## CO* on O-precovered Rh(111), 4.0 O nm⁻², surface cell area 1.01 nm²
rev-vdW-DF2 results
remark: the search may have missed a lower arrangement of the layer
shortest bond from adsorbate C to surface Rh: 1.84 Å
C-O bond length within the adsorbate: 1.15 Å

## thermal ALD cycle MoO<sub>2</sub>I<sub>2</sub>/purge/O<sub>2</sub>/purge/H<sub>2</sub>/purge for Mo growth on Mo(110), doses: 10 Pa for 2 s then 100 Pa for 10 s then 100 Pa for 10 s, with 5 s purges
a mean-field microkinetic model on rev-vdW-DF2 (worse than guessing on published processes) results
remark: this model missed its lab check; saturation is unsure, as dense layers rebuild the surface; no growth of Mo, with solid MoO2 favoured; that may be false, as this functional puts deposition too far uphill
net Mo growth per cycle (100 °C): 0.00 atoms/nm²
net Mo growth per cycle (200 °C): 0.00 atoms/nm²
net Mo growth per cycle (300 °C): 0.00 atoms/nm²
net Mo growth per cycle (400 °C): 0.00 atoms/nm²

## MnP-type NiSi (space group Pnma, #62), Ga dopant on a Si site (Ga<sub>Si</sub>)
DFT-PBEsol results
remark: not checked against measurements
change in formation energy at a hydrostatic volume change of -1.5%: 40 meV
change in formation energy at a hydrostatic volume change of +1.5%: -39 meV
change in formation energy at -2% biaxial strain in the (001) plane: 12 meV
change in formation energy at +2% biaxial strain in the (001) plane: -46 meV
change in formation energy at -1% strain under uniaxial stress along [100]: 13 meV
change in formation energy at +1% strain under uniaxial stress along [100]: -15 meV

## Al7 Ga1 N8 (space group Cm, #8), Ti dopant on a Ga site (Ti<sub>Ga</sub>), chemically ordered alloy
DFT-HSE06 results
remark: this method missed its lab check on levels
emission width at 300 K (hole capture at charge 0): 0.66 eV

## BPSG with an atomic ratio B:P:Si = 3:2:14 (modeled as Si<sub>28</sub>B<sub>6</sub>P<sub>4</sub>O<sub>75</sub>), reaction B-O + H2O → B-OH + H-O of one molecule with one B-O bond, single representative site, bond length 1.38 Å, bond angle 142° at the leaving O, nearest neighbors 3 O for the attacked B and 1 B and 1 P for the leaving O
r2SCAN+rVV10 results
remark: not checked against measurements; the glass is a bond-switching model
energy of the molecule beside the bond before it reacts (relative to the free gas and the empty glass): -0.52 eV

## rhenium-doped 2H-WSe<sub>2</sub> (P63/mmc) at a doping level of 6.7×10²⁰ atoms/cm³ (4.17% W-site substitution), bulk layered crystal, periodic array of neutral dopants, at the undoped r2SCAN+rVV10 lattice, a competing form, site symmetry -6m2
r2SCAN+rVV10 results
remark: not checked against measurements
energy relative to the preferred form with site symmetry mm2: 0.03 eV
mean nearest-neighbor distance of Re: 2.517 Å
displacement of Re from the lattice site: 0.00 Å

## Ga1 In1 O4 Zn1 (space group P2/m, #10), vacancy–Si defect pair (Va<sub>Ga</sub>–Si<sub>Ga</sub>), Ga and Zn ordered in rows, charge -1, spin 1/2, about C1 symmetry, nucleus: O with 2 Ga at 1.89 to 2.20 Å and 2 Zn at 1.98 to 1.99 Å, 2.55 Å from the atom with the most spin
PBEsol on HSE06 geometries results
remark: this charge is never the stable one
isotropic ¹⁷O hyperfine coupling a: -14.2 MHz
axial ¹⁷O hyperfine coupling b (A∥ = a + 2b): -14.6 MHz
net spin on the atom (in its Voronoi cell): 0.089 electrons

## the sublimation In2I6(s) → In2I6(g), molecular crystal, space group P21/c, 2 formula units per primitive cell, hypothetical packing copied from the Ga analogue
r2SCAN+rVV10//rev-vdW-DF2 results
remark: the same calculation in rev-vdW-DF2 missed its lab check on differences between like compounds; the real compound may be bridged, and far less volatile
static sublimation energy (no vibrations): 125.3 kJ/mol
sublimation enthalpy at 298 K: 120.3 kJ/mol

## amorphous indium gallium zinc oxide with an atomic ratio of In:Ga:Zn = 5:1:6, O atom (bonded to 2 In and 2 Zn; 3.18 Å from the defect) at an O vacancy holding one H (charge -1; as H on metal; the missing O was bonded to 2 In and 2 Zn; nearest metals Zn at 1.9 Å, In at 2.1 Å, In at 2.1 Å, Zn at 2.5 Å and In at 3.2 Å)
HSE06 on r2SCAN geometries results
remark: such values missed their lab check; a learned potential made the glass; it may ionize in a larger cell; metals trap two of the electrons, and in HSE06 such forms are almost never as stable as charge +1
quadrupole coupling C_Q of ¹⁷O: 3.30 MHz

## Lu-substituted wurtzite GaN (8.33% cation-site substitution), stress-free, Ga<sub>44</sub>Lu<sub>4</sub>N<sub>48</sub> SQS supercell, one configuration
HSE06 on r2SCAN+rVV10 geometries results
remark: this method missed its lab check
calculated band gap (counting any defect levels): 3.3 eV

## neutral Be atom interacting with a neutral Sb atom in vacuum, lowest potential curve found, separated-atom asymptote set to zero
scalar-relativistic ωB97M-V results
remark: not checked against measurements
interaction energy (0.9 Å apart): 66.96 eV
interaction energy (1 Å apart): 44.39 eV
interaction energy (1.1 Å apart): 30.18 eV
interaction energy (1.2 Å apart): 20.77 eV
interaction energy (1.3 Å apart): 14.27 eV
interaction energy (1.4 Å apart): 9.701 eV

## Cu (space group Fm-3m, #225)
DFT-PBEsol results
remark: not checked against measurements
Cu Frenkel pair formation energy (defects far apart): 4.71 eV

## AlN(10-10), with one NH2 on each top Al and one H on each top N, after adsorbing 6.5 HF per nm², reaction HF(g) → HF(surface, split or whole), 0.93 nm² surface cell
RPBE//r2SCAN+rVV10 results
remark: not checked against measurements
mean reaction energy (from zero up to this coverage): -1.31 eV
mean reaction energy (from 4.3 per nm² up to this coverage): -1.24 eV

## monoclinic HfO<sub>2</sub>, Ru in an interstitial position (Ru<sub>i</sub>), total magnetic moment 0 μB for q = 0 and 1 μB for q = -1, metastable configuration at q = 0
r2SCAN + one-dimensional multiphonon theory with HSE06 coupling results
remark: a lower electronic state was found; one charge is never the lowest (negative U); from an extrapolated curve; such values missed their lab check badly, and real capture can be far faster
direct multiphonon capture cross-section at 300 K (electron capture at charge 0): 1.3e-15 cm²

## aqueous half-reaction [MoOF3(OH)(H2O)]⁻ + e⁻ ⇌ [MoF3(OH)3]²⁻
PBE0-D3(BJ)/SMD//B3LYP-D4 with 12 explicit outer waters results
remark: the method's mean absolute error on like measurements is 0.19 V; a species may have a lower form
standard reduction potential vs SHE: -0.55 V

## OH-terminated α-cristobalite SiO<sub>2</sub>(101) bearing 4.9 single Si–OH groups per square nanometer, surface O atom (bonded to Si, and to Zr of the adsorbate; 0.4 Å below the adsorbate-free surface's top heavy atom) beside the adsorbed product of the step O-Zr(NMe2)3* + H2O → O-Zr(NMe2)2(OH)* + HNMe2 (earlier: Zr(NMe2)4 binds at O-H and loses NMe2 as HNMe2), adsorbed at an areal density of 0.61/nm²
r2SCAN ΔSCF on r2SCAN+rVV10 geometries results
remark: its lab check passed, but had no case like this; the product may have lower forms
core-level O 1s binding energy (from the vacuum level of the adsorbate-free surface, calibrated to one measured line): 536.82 eV
core-level O 1s binding-energy shift (relative to the substrate's own line): -1.15 eV
initial-state part of the O 1s shift (relative to the substrate's own line): -0.41 eV
final-state (screening) part of the O 1s shift (relative to the substrate's own line): -0.74 eV